DFT results

Q: What does r2SCAN+rVV10 give for In4Se3S in P63mc?
A: The electron effective mass is 0.14 mₑ.

Q: What does r2SCAN+SOC give for monoclinic C17H14FNO3 in No. 4?
A: The spin-splitting energy ΔE (VB) is 0.00 meV and the conduction-electron spin splitting is 0.00 meV.

Task: estimate the r2SCAN+U result for monoclinic NiTi2O5 in No. 15.
Answer: electron effective mass me* at 11° from c 1.5 mₑ, conduction-band effective mass 11° off the bc-plane normal 4.8 mₑ and effective electron mass in the b direction 5.2 mₑ

Q: What does HSE06 give for K2NiF5 in P4/mmm?
A: The calculated lowest direct bandgap is 3.70 eV.

Q: What does r²SCAN give for tetragonal Zn11In in No. 141?
A: The ε2 at 0.5 eV excluding the intraband (Drude) term is 154, the ε2 at 0.75 eV excluding the intraband (Drude) term is 118, the ε2 at 1 eV excluding the intraband (Drude) term is 93, the ε2 at 1.25 eV excluding the intraband (Drude) term is 74, the ε2 at 1.5 eV excluding the intraband (Drude) term is 68 and the ε2 at 2 eV excluding the intraband (Drude) term is 34.

Task: estimate the r2SCAN+rVV10 result for monoclinic La6Sb3TeSe2 in No. 12.
Answer: ⟨V_Bader⟩(La) 24.3 Å^3, ⟨V_Bader⟩(Sb) 43.3 Å^3, ⟨V_Bader⟩(Te) 41.8 Å^3 and ⟨V_Bader⟩(Se) 35.6 Å^3

Task: estimate the r²SCAN result for BaMg4Ge2 in P42/mnm.
Answer: intensity reflection coefficient at 450 nm 54 %, intensity reflection coefficient at 550 nm 58 %, intensity reflection coefficient at 633 nm 54 % and intensity reflection coefficient at 650 nm 55 %

Task: estimate the r²SCAN result for cubic Cu5MgO8 in No. 216.
Answer: pressure coefficient of the band gap dE_g/dP -0.7 meV/GPa, calculated band-gap deformation potential dE_g/d ln V 0.13 eV, calculated V(∂Eg^dir/∂V) 0.04 eV, relative change in magnetic moment per unit volumetric strain, (dM/M)/(dV/V) 0.11 and K 178 GPa

Task: estimate the r²SCAN result for cubic NbWZn4 in No. 216.
Answer: N(EF) including spin-orbit coupling 0.39 per eV per atom and cohesive energy with SOC 3.39 eV/atom

Q: What does r²SCAN give for cubic NaSrCmWO6 in No. 216?
A: The calculated band gap with SOC is 2.58 eV.

Task: estimate the r²SCAN result for tetragonal BaPtAl6 in No. 123 (remark: metallic, and in good metals electrons carry most of the heat).
Answer: Wiedemann–Franz estimate of κe at T = 300 K 52 W m⁻¹ K⁻¹, B/G ratio 1.59, longitudinal sound velocity vL 5.43 km/s, transverse wave speed cT 3.17 km/s, average speed of sound 3.52 km/s, θ_Debye 382 K and κL,min 0.87 W m⁻¹ K⁻¹

Task: estimate the r²SCAN result for rhombohedral Ta2Mo3 in No. 166.
Answer: density of states at the Fermi level 0.42 per eV per atom

Q: What does r2SCAN+U+rVV10 give for triclinic C6H18Mn2O16 in No. 2?
A: The hole effective mass mh* at 13° from [001] is 5.1 mₑ and the hole effective mass at 15° from the a* axis is 37 mₑ.

Q: What does r²SCAN give for tetragonal Ti5AlSn2 in No. 140?
A: The N(EF) including spin-orbit coupling is 0.87 per eV per atom.

Task: estimate the r²SCAN result for rhombohedral Li2BiPuO6 in No. 148.
Answer: density-of-states mass of conduction electrons 2.3 mₑ, Nc at 300 K 8.7e+19 cm⁻³, energy difference from the first conduction band to the next with the same spin 0.11 eV, effective mass (holes) 3.0 mₑ, DOS effective mass m*_DOS (holes) 15 mₑ and Nv at 300 K 1.5e+21 cm⁻³

Q: What does r²SCAN give for orthorhombic Sc8Ru2Pt in No. 44?
A: The density of states at the Fermi level is 1.02 per eV per atom.

Task: estimate the HSE06 result for Eu2Sc2Sn2O in I4/mmm.
Answer: calculated bandgap 0.00 eV

Q: What does r2SCAN+rVV10 shifted to the HSE06 gap give for TlBiCu2Cl6 in R-3?
A: The long-wavelength refractive index is 2.03, the ion-clamped dielectric constant is 4.11, the refractive index n (λ = 589 nm) is 2.13, the zero-frequency electronic birefringence Δn(0) is 0.163, the birefringence at a wavelength of 589 nm is 0.206 and the Abbe value is 12.

Q: What does r²SCAN give for NbMn in Pm-3m?
A: The CIELAB lightness L* is 84, the color coordinate a* is -1, the b* coordinate in CIELAB colour space is 2 and the C* value in CIELAB color space is 2.

Q: What does r²SCAN give for tetragonal Fe2GaAl in No. 139?
A: The calculated bandgap is 0.00 eV.

Q: What does r²SCAN give for tetragonal Ru2VGe in No. 123?
A: The CIELAB lightness L* is 81, the color coordinate a* is -3, the b* coordinate in CIELAB colour space is 3 and the C* value in CIELAB color space is 4.

Q: What does r²SCAN give for orthorhombic CuMg3Sn2S8 in No. 44?
A: The principal EFG component Vzz at the Cu site is 1.49 ×10²¹ V/m², the asymmetry parameter η of the Cu EFG tensor is 0.18, the Cu NQCC (absolute value) is 7.90 MHz, the highest Cu NQR frequency is 3.97 MHz, the principal EFG component Vzz at the Sn site is -7.72 ×10²¹ V/m² and the asymmetry parameter η of the Sn EFG tensor is 0.19.

Q: What does r²SCAN give for TiVMoGa in F-43m?
A: The Ti–Ga nearest-neighbor distance is 2.68 angstrom, the Ti–Mo nearest-neighbor distance is 2.68 angstrom and the V–Mo nearest-neighbor distance is 2.68 angstrom.

Q: What does r²SCAN give for rhombohedral ZrTiN2 in No. 166?
A: The bulk modulus K is 270 GPa.

Q: What does r2SCAN+U give for orthorhombic SrAc3Fe4O12 in No. 38?
A: The magnetization M is 0.00 μB/atom.

Task: estimate the r2SCAN+rVV10 result for orthorhombic Sr4N2Te in No. 63.
Answer: ⟨V_Bader⟩(Sr) 20.5 Å^3, ⟨V_Bader⟩(N) 24.4 Å^3 and ⟨V_Bader⟩(Te) 47.2 Å^3

Task: estimate the r²SCAN result for Ba9Sn3N2 in P-3m1.
Answer: unscreened plasma frequency 0.80 eV, rms Fermi velocity ⟨v_F²⟩^(1/2) 2.53 ×10⁵ m/s, interconnect figure of merit ρλ 243 ×10⁻¹⁶ Ω m², min. plasma freq. 0.79 eV, maximum plasma energy ħω_p 0.82 eV and ρ0λ along the best axis 240 ×10⁻¹⁶ Ω m²

Task: estimate the r²SCAN result for Sc2As in P4/nmm.
Answer: μ0M 0.064 T and spin polarization P at the Fermi energy 13 %

Q: What does r²SCAN give for monoclinic Ba2SnF8 in No. 12?
A: The electron occupation of the 2p subshell per fluorine atom is 5.7 and the mean energy of the filled fluorine 2p states measured from the valence band edge is -1.85 eV.

Q: What does r²SCAN give for trigonal CaGa2Ge2 in No. 164?
A: The ε2 at 0.5 eV excluding the intraband (Drude) term is 12, the ε2 at 0.75 eV excluding the intraband (Drude) term is 4.4, the ε2 at 1 eV excluding the intraband (Drude) term is 2.6, the ε2 at 1.25 eV excluding the intraband (Drude) term is 3.4, the ε2 at 1.5 eV excluding the intraband (Drude) term is 6.8 and the ε2 at 2 eV excluding the intraband (Drude) term is 20.

Q: What does r2SCAN+rVV10 give for tetragonal RbKEu2Bi2 in No. 99?
A: The electron effective mass is 0.75 mₑ.

Task: estimate the r²SCAN result for W2NiP3 in C2/m.
Answer: bulk modulus K 216 GPa